Simulation summary

Na2ZnB6O11 (space group C2/c), (100) surface, ending in half a plane of ZnO over O, from the bulk band edges by r²SCAN -> IP 7.2 eV
lanthanum polyphosphate (LaP3O9) (space group No. 20), (010) facet, terminated by 2 O, with 2 P beneath, from the bulk band edges by r²SCAN -> IP 10.3 eV
La4N2S3(100) surface (space group No. 58), terminated by half a plane of S, with N beneath, from the bulk band edges by HSE -> IP 5.1 eV
KEuPdO3(201) surface (space group No. 12), O-terminated, with Eu beneath, from the bulk band edges by r²SCAN -> IP 4.0 eV
C4H16I4N2O2Pb(001) surface (space group No. 14), H-terminated, with HI beneath, from the bulk band edges by r²SCAN+rVV10 -> IP 5.5 eV
AgCrF4(001) surface (space group No. 14), F-terminated, with F and AgCr beneath, from the bulk band edges by HSE -> IP 7.4 eV
Zr2FePdBi2(001) surface (space group No. 122), Zr2Bi2-terminated, with FePd beneath, from the bulk band edges by r²SCAN -> IP 3.9 eV
tungsten(IV) selenide (WSe2) (space group No. 186), (0001) facet, Se-terminated, with W, Se and Se beneath, from the bulk band edges by r²SCAN+rVV10 -> IP 5.1 eV; vs measured: WSe2 (P63/mmc): ionisation energy = 5.3 eV ((0001) face, photoemission)
Ba2Nd2Co4O11(001) surface (space group No. 47), Co2O3-terminated, with 2 O beneath, from the bulk band edges by r²SCAN (remark: 4f levels left out) -> IP 5.5 eV
GaMoF6(0001) surface (space group No. 148), terminated by half a plane of Ga, with 3 F beneath, from the bulk band edges by HSE -> IP 7.3 eV
BaZrO3 (space group Imma), (001) surface, ending in half a plane of O over BaZrO, from the bulk band edges by r²SCAN -> IP 6.3 eV
Na2UTeO7(010) surface (space group No. 40), terminated by half a plane of Na2Te2, with O and 2 O beneath, from the bulk band edges by r²SCAN -> IP 5.4 eV
Sc2ZrMoO8(010) surface (space group No. 65), terminated by 2 O, with Sc2ZrMoO4 beneath, from the bulk band edges by HSE -> IP 7.8 eV
BaGe7P12 (space group R-3), (02-21) surface, ending in P over P, from the bulk band edges by HSE -> IP 5.3 eV
ordered Mg0.5Cd0.5S(001) surface (space group No. 115), terminated by half a plane of Cd, with S beneath, from the bulk band edges by r²SCAN -> IP 6.2 eV
ordered AgAlSe0.5S1.5(001) surface (space group No. 5), S-terminated, with Al beneath, from the bulk band edges by HSE -> IP 6.9 eV
C5H3ClCuNS(001) surface (space group No. 14), H-terminated, with H, C (out of CH), C (out of CN), Cl (out of CSCl), C, C, CS (out of CSCl), N (out of CN), H (out of CH), Cu and H beneath, from the bulk band edges by r²SCAN+rVV10 -> IP 4.4 eV
Cs3(B12H12)Br(11-20) surface (space group No. 166), terminated by half a plane of Cs, with 2 H beneath, from the bulk band edges by r²SCAN -> IP 5.5 eV
ordered CuIn0.5Ga0.5S2(101) surface (space group No. 82), Cu-terminated, with S beneath, from the bulk band edges by HSE -> IP 5.9 eV
thortveitite-type manganese(II) diarsenate(010) surface, Mn-terminated, with 2 O beneath, from the bulk band edges by HSE -> IP 6.9 eV
Nb2RuPtSn2(001) surface (space group No. 122), Nb2Sn2-terminated, with RuPt beneath, from the bulk band edges by HSE -> IP 4.9 eV
AgGaTeSe (space group I212121), (011) surface, ending in Ag over Te, from the bulk band edges by r²SCAN+rVV10 -> IP 5.2 eV
Fe3Si2O8 (space group P21/c), (101) surface, ending in O over O and SiO2, from the bulk band edges by r²SCAN+U -> IP 6.6 eV
alpha-cobalt(II) metavanadate(001) surface, O-terminated, with V beneath, from the bulk band edges by HSE -> IP 7.2 eV